DFT results

Q: What does RPBE ΔSCF on r2SCAN+rVV10 geometries give for a surface Cu atom (bonded to 9 Cu, and to C of the adsorbate; 0.1 Å above the adsorbate-free surface's top heavy atom; one of 6 alike) beside the adsorbed product of the step Co(C5H5)(CO)* → Co(C5H5)* + CO* (earlier: CoCp(CO)2 dissociates at its bond to CO) on bare Cu(111) (coverage 1.14 per nm²) (remark: its lab check passed, but had no case like this; may be in another magnetic state; the product may have lower forms)?
A: The Cu 2p3/2 core-level binding energy relative to EF (calibrated against one experimental peak) is 933.02 eV and the Cu 2p3/2 core-level shift with respect to the substrate line is 0.20 eV.

Q: What does PBEsol ΔSCF on r2SCAN+rVV10 geometries give for a surface Cu atom (bonded to O, and to C of the adsorbate; 0.5 Å below the adsorbate-free surface's top heavy atom) beside intact adsorbed hexafluoroacetylacetone (enol) on clean Cu2O(111) (coverage 0.81 per nm²) (remark: its lab check passed, but had no case like this; another termination may be more stable; the surface is metastable, as it has a lower form; includes a rearrangement of the slab; its calibration, in a metal, may not carry over; at best metastable, as a reacted form is lower; less sure for a transition metal in a compound)?
A: The BE(Cu 2p3/2) relative to E_vac of the surface prior to adsorption (single-line experimental calibration) is 937.82 eV.